First-principles data

rhombohedral Mn5Al8 by r²SCAN -> largest site-resolved magnetic moment 3.19 μB, saturation magnetic polarisation J_s 0.00 T, spin polarization ratio at the Fermi energy (absolute value) 0.00 %, ferromagnetic stabilization energy relative to the lowest competing magnetic order -29.8 meV per magnetic atom
Zr5SiSb3 (10-10) surface (P63/mcm, No. 193) by r2SCAN+rVV10 -> work function φ 4.20 eV
Si2Se (Pmmn, No. 59) by HSE -> calculated bandgap 0.19 eV
In2GeTe (R-3m, No. 166) by HSE -> calculated bandgap 0.00 eV
rhombohedral LaAlO3, Ag_i defect by the study of a defect (r2SCAN, against HSE06's band edges) -> defect formation energy at mid-gap under the most favorable growth conditions 8.19 eV, midgap interstitial formation energy E_form relative to the elemental phase 8.19 eV
Hf2NiAl3 (10-14) surface (R-3m, No. 166), NSP calculation by r²SCAN -> surface energy γ 2.11 J m-2
Mg2Te3O8 (C2/c, No. 15) by an optimally tuned hybrid (PBE-based) -> tuned percentage of short-range HF exchange 25.6 %, spread of the Wannier function used for tuning 1.15 Å²
ordered AgGa0.5Al0.5O2 (P-3m1, No. 164) by r²SCAN -> cell volume per atom 11.5 Å³ per atom
SrSiN2 (P21/c, No. 14), face: (1 0 0), atoms: as cut by a search for surface states (r2SCAN) -> calculated total in-gap energy width of surface states 2.76 eV, calculated intrusion of filled surface bands into the bulk gap 0.04 eV, calculated in-gap extent of unoccupied surface states below the bulk CBM 2.72 eV
ZnPd3P16F48 (F-43m, No. 216) by r2SCAN+rVV10 -> cell volume per atom 15.6 Å³ per atom
ZrGeO4 (I41/a, No. 88) by r2SCAN+rVV10 -> enthalpy of formation -2.87 eV atom⁻¹
Mg3Ga2Se6 (C2, No. 5) by HSE -> calculated bandgap 2.83 eV
MgZrNiZn3 (R3m, No. 160) by r²SCAN -> ρ_calc 6.70 g/cm3, E_coh per atom 2.99 eV atom⁻¹, density of states at the Fermi energy 0.647 per eV per atom
UPt3 (Pm-3m, No. 221) by r²SCAN -> rigidity modulus 60 GPa, modulus of elasticity in tension 164 GPa
CrP3O9 (P-6c2), (11-20) surface by r2SCAN+U -> ionization potential 7.57 eV
K2EuWO4(PO4) (Ibca) by r²SCAN (remark: the magnetic order is undecided) -> magnetic moment per atom 0.46 μB/atom